Within DFT-r2SCAN, Zr3PtAl3Ge2 (P-62m) is found to have a worst-axis ρ_0λ of 38.1 ×10⁻¹⁶ Ω m².